First-principles data

α-quartz SiO2(0001) at a coverage of 9.7 F nm⁻², etch step (*O)2SiF2 + FNO(g) → (*O)SiF3 + *ONO (FNO breaking the Si-O back bond), simulation box with 1.44 nm² in-plane area by RPBE//r²SCAN+rVV10 (remark: r2SCAN+rVV10 missed its lab check on barriers; a lower path may exist) => activation barrier (from the adsorbed state) 1.13 eV, transition-state energy (relative to the separated reactants) 1.28 eV, reverse barrier 0.35 eV, overall barrier (largest rise from any state to a later one) 1.34 eV